| compound | case | theory | remark | distance from the Ir atom to its nearest neighbour, As (charge 0) [Å] | displacement of the Ir atom from the lattice site (charge 0) [Å] | distance from the Ir atom to its nearest neighbour, As (charge -1) [Å] | displacement of the Ir atom from the lattice site (charge -1) [Å] |
|---|---|---|---|---|---|---|---|
| CuAu-I Ga0.5Al0.5As | iridium replacing gallium, chemically ordered alloy | r2SCAN | this charge state isn't settled | 2.41 | 0.01 | 2.43 | 0.02 |